DFT results

| compound | case | theory | remark | result |
|---|---|---|---|---|
| an O vacancy near the interface of Al2O3 on Al0.25Ga0.75N(0001) | 1.7 Å into the amorphous Al2O3 from interface 2, the N face, (000-1), of Al0.25Ga0.75N against Al2O3, at a site bonded to 3 Al | DFT-r2SCAN | one site in one model; a metastable level in HSE06; the defect moves or rebonds away from this site; the same calculation in HSE06 missed its lab check | trap energy ET − EV for the +1/0 transition, with respect to the Al0.25Ga0.75N valence band 1.52 eV |
| near-interface V_N, Si3N4 on the polar faces of Al0.25Ga0.75N | d = 0.8 Å from interface 2 into Al0.25Ga0.75N, (000-1) N-face of Al0.25Ga0.75N abutting Si3N4, NN: 3 Ga + 1 Si | DFT-r2SCAN | one site in one model; the same calculation in HSE06 missed its lab check | trap energy ET − EV for the +3/+1 transition, with respect to the Al0.25Ga0.75N valence band 0.13 eV; trap energy ET − EV for the +1/0 transition, with respect to the Al0.25Ga0.75N valence band 2.23 eV; trap energy ET − EV for the 0/-1 transition, with respect to the Al0.25Ga0.75N valence band 2.45 eV |